First-principles data

* YbPd2Pt (space group P4/mmm): DFT-r2SCAN bulk modulus K 146 GPa
* Ti4VMo (space group Amm2): PET-OMat-S (machine-learned potential) (remark: doubtful: the cell is unstable against strain in DFT) bulk modulus K 117 GPa
* Pb2CN2Br2 (space group C2/m): PET-OMAD-S (machine-learned potential) bulk modulus K 33 GPa
* Mn3FeC4 (space group Pmm2): DFT-PBEsol bulk modulus K 278 GPa
* MgSc5CuNi5 (space group Cm): PET-OMat-S (machine-learned potential) bulk modulus K 99 GPa
* TlSbTe2 (space group C2/m): DFT-r2SCAN bulk modulus K 33 GPa
* Mn2Zn5 (space group C2/c): PET-OMat-S (machine-learned potential) (remark: not the ground state) bulk modulus K 77 GPa
* LiMgCl2Br (space group P21/m): PET-OMat-S (machine-learned potential) bulk modulus K 16 GPa
* YScSi3Ge3 (space group C2/m): DFT-PBEsol bulk modulus K 91 GPa
* Hf4PtPd (space group P4/mmm): DFT-HSE06 bulk modulus K 147 GPa
* AcLaTl2Te2Se2 (space group P2/m): DFT-PBEsol bulk modulus K 33 GPa
* TeS (space group C2): DFT (LDA) (remark: doubtful: it relaxed to a cell whose proportions differ from the given one's by over 8%) bulk modulus K 34 GPa